Calculated properties

| Formula | Space group | Functional | Result |
|---|---|---|---|
| monoclinic AgHg(CO3)2 | C2/c | r²SCAN shifted to the HSE06 gap | static refractive index n(0) 2.52; ε_inf 6.37; n at 589 nm 1.81; long-wavelength Δn 0.837; Δn(589 nm) 0.374; E_onset (direct absorption, α = 1/μm) 1.35 eV |
| trigonal NaAgRuBr6 | P-31c | r²SCAN+rVV10 | convex hull distance ΔE_hull 31 meV per atom; cohesive energy Ec 2.87 eV per atom; theoretical density 4.93 g/cm³ |
| tetragonal Ba2LaPt4Sn3 | P-4m2 | r2SCAN | wavelength of the reflectance dip 440 nm; reflectance at the dip minimum 34 % |
| Hf4C3N | Pm-3m | r2SCAN | zz component of the C electric-field-gradient tensor in its principal axis system -0.24 ×10²¹ V/m²; asymmetry parameter of the electric field gradient at C 0.00; zz component of the N electric-field-gradient tensor in its principal axis system 0.00 ×10²¹ V/m² |